{"compound": "triclinic ordered Si0.5Ge1.5N2O", "space_group": "P1, No. 1", "method": "HSE06 hybrid DFT", "volume [Å³ per atom]": 13}
{"compound": "orthorhombic Al6LuY2Zn6", "space_group": "Fmmm, No. 69", "method": "DFT (PBEsol)", "elastic Debye temperature [K]": 398.6}